We ran r²SCAN on In4Y2LaCa (No. 166) and found that its reflectivity at 450 nm is 62 %, its reflectivity at 550 nm is 62 %, its reflectivity at 633 nm is 60 % and its reflectivity at 650 nm is 60 %.
When Sn2La (No. 65) is calculated with r²SCAN, the ε2^inter(3 eV) is 12 and the ε2^inter(5 eV) is 8.8.